| crystal | space group | case | functional | remark | surface energy σ [J/m^2] |
|---|---|---|---|---|---|
| LaInTe₂ | R-3m, rhombohedral | (0001) surface | r2SCAN+rVV10 | may be polar | 0.57 |